crystal	case	theory	result
formation of RhH₃(PF₃)₃ from RhH(PF₃)₃ and H₂ by gas-phase oxidative addition	-	ωB97X-D3(BJ)	product-state d_H–H of the scissile bond after cleavage 2.03 Å; Mayer bond index of the former H–H bond in the product 0.03; d(Rh–H) of the new bond in the product 1.58 Å; Mayer bond order between the newly bonded Rh and H atoms in the product 0.84; Hirshfeld partial charge on Rh in the reaction product 0.04 e
transition state of the gas-phase protolysis TaH(NH2)2Cp2 + NH3 → Ta(NH2)3Cp2 + H2	reaction path with 2S+1 = 1	ωB97X-D3(BJ)	H–H distance of the bond being formed 0.96 Å; H-H Mayer bond order (forming bond) 0.50